Computed values

alpha-Al2O3 (R-3c), Pt on Al's site, charge -3, Pt relaxed off the site / HSE06 hybrid DFT / d(Pt–O) for the nearest O atom among the neighbours of Pt and of its original site 1.95 Å / Pt–O stretching force constant for the nearest O among the neighbors of Pt and of its initial site 22.4 eV/Å² / distance r(Pt–O) to the 2nd nearest of the O atoms adjacent to Pt or to its site before relaxation 1.98 Å / longitudinal force constant between Pt and the 2nd nearest of the O atoms neighboring it or its starting site 19.7 eV/Å² / 3rd shortest Pt–O distance, counting neighbors of Pt and of its unrelaxed position 2.33 Å / Pt–O bond-stretching force constant (3rd closest O atom among the neighbours of Pt and of its original site) 4.4 eV/Å²